First-principles data

Ga2VTi3N2 [P3m1]
functional: DFT (r2SCAN)
E_form: -1.21 eV atom⁻¹

TaSmLiKO5 [P4/nmm]
functional: DFT (r2SCAN)
E_form: -3.04 eV atom⁻¹

triclinic Al11Mn4
functional: DFT (r2SCAN)
bulk modulus: 93 GPa

olivine-type Cd2GeO4 [Pnma]
functional: r²SCAN+rVV10
vertical energy gap from the conduction band edge to the next band up: 2.16 eV
minimum energy spacing between the highest and second-highest valence bands near the band edge: 0.00 eV
lowest hole effective mass in any crystal direction: 1.10 m0
highest hole effective mass in any crystal direction: 6.63 m0
depth of the highest opposite-spin valence state below the valence band maximum: 0.00 eV
separation ΔE between the top valence band and the next lower band at the hole band edge: 0.06 eV